Simulation summary

compound & case & theory & remark & shortest projectile–atom distance in the 0.8 fs snapshot [Å] & shortest projectile–atom distance in the 5 fs snapshot [Å] & shortest projectile–atom distance in the 9.2 fs snapshot [Å] & shortest projectile–atom distance in the 13.5 fs snapshot [Å] & shortest projectile–atom distance in the 18.1 fs snapshot [Å] & shortest projectile–atom distance in the 23.7 fs snapshot [Å] \\
\hline
fluorinated monoclinic HfO$_2$ ($\bar{1}$11) with 18.3 fluorine atoms per square nanometre, after 4.6 replacements per square nanometre of an O atom by 2 fluorine atoms & one impact of a neutral 50 eV Ar atom, along the normal, aimed 0.1 Å from the highest Hf atom, closest distance of the line 1.35 Å to F 1.2 Å above the top and 1.67 Å to F 1.0 Å above the top, with the slab at 0 K, depths taken from the host's highest atom, positive beneath, negative above & r2SCAN molecular dynamics & one trajectory, not a mean & 3.44 & 2.86 & 2.31 & 1.86 & 1.69 & 1.44 \\